Task: estimate the r²SCAN result for Ru-doped Σ9 (221)[11̄0] symmetric tilt grain boundary in bcc Mo (A = 0.89 nm² per solute) (remark: not checked against measurements).
Answer: free-surface segregation energy from a substitutional site in bulk Mo (negative if bound) (solute at its most stable site on either fracture surface) -0.86 eV